Calculated properties

Cs6BiSb (P4/mmm) / PBE / ΔE_mix vs. Fm-3m Cs3Sb and Fm-3m Cs3Bi: 0.674 meV atom⁻¹